Na2Cs (P63/mmc): calculated and measured properties

Lattice constant a: calculated: DFT (PBEsol) 7.67 Å | expt.: 7.861 Å (hexagonal Laves-type, 223 K)
Lattice constant c: calculated: DFT (PBEsol) 12.7 Å | expt.: 13.062 Å (hexagonal Laves-type, 223 K)